Computed values

optB88-vdW//r²SCAN+rVV10 predicts that the reaction HfCp(NMe2)3 → C11H22HfN3* + H* (by C-H scission; HfCp(NMe2)3 = (cyclopentadienyl)tris(dimethylamido)hafnium) at a full inhibitor layer of benzotriazole (bound by benzotriazole → C6H5N3*; 1.9 per nm²), less one molecule per cell, on clean Ru(0001) surface (1.57 nm² supercell) (remark: not checked against measurements) has an adsorbed-product state energy with respect to the isolated reactants of -1.43 eV.
optB88-vdW//rev-vdW-DF2 predicts that the elementary step SiCl2* → SiCl* + Cl* on Si-covered Mo(110) with 14.3 preadsorbed Si atoms per nm² (surface cell area 1.12 nm²) (remark: not checked against measurements; the surface itself rearranges; the layer rearranges into a higher form than its reference, and a lower one may exist) has a reaction energy at infinite separation of the adsorbed species of 0.02 eV.